Bi2O2(TeO3) [Aem2] was studied in DD-r²SCANH with spin-orbit coupling, where its DD-r²SCANH Eg(min. direct) − Eg(fundamental) equals 0.00 eV.

RbTaSe2 [P63/mmc] was studied in DD-r²SCANH with spin-orbit coupling, where its DD-r²SCANH Eg(min. direct) − Eg(fundamental) equals 0.17 eV.

BeBaTe2 [I4/mcm, #140] was studied in DD-r²SCANH with spin-orbit coupling, where its DD-r²SCANH Eg(min. direct) − Eg(fundamental) equals 0.09 eV.

Within DD-r²SCANH with spin-orbit coupling, WO3 [P6mm, #183] is found to have a DD-r²SCANH Eg(min. direct) − Eg(fundamental) of 0.46 eV.

Within DD-r²SCANH with spin-orbit coupling, Ac2S3 [Pnma, #62] is found to have a DD-r²SCANH Eg(min. direct) − Eg(fundamental) of 0.00 eV.

TiZr2O6 [P4_2/mnm, #136] was studied in DD-r²SCANH with spin-orbit coupling, where its DD-r²SCANH Eg(min. direct) − Eg(fundamental) equals 0.07 eV.

Within DD-r²SCANH with spin-orbit coupling, trigonal Se [P3_121, #152] is found to have a DD-r²SCANH Eg(min. direct) − Eg(fundamental) of 0.09 eV.

Within DD-r²SCANH with spin-orbit coupling, CaSrBa2Li2Si2N6 [Cc, #9] is found to have a DD-r²SCANH Eg(min. direct) − Eg(fundamental) of 0.01 eV.

Within DD-r²SCANH, CaB5O7F3 [Cmc2_1, #36] is found to have a DD-r²SCANH Eg(min. direct) − Eg(fundamental) of 0.00 eV.

Within DD-r²SCANH with spin-orbit coupling, BeZnSi2N4 [Pc, #7] is found to have a DD-r²SCANH Eg(min. direct) − Eg(fundamental) of 0.08 eV.

Within DD-r²SCANH with spin-orbit coupling, Cu3TaSe2S2 [Pmn21] is found to have a DD-r²SCANH Eg(min. direct) − Eg(fundamental) of 0.09 eV.

Within DD-r²SCANH with spin-orbit coupling, NaBeAs [P4/nmm] is found to have a DD-r²SCANH Eg(min. direct) − Eg(fundamental) of 0.05 eV.